Cs2AuBr (cesium gold bromide) [Fm-3m]
functional: r2SCAN+rVV10
E_f: -1.17 eV/atom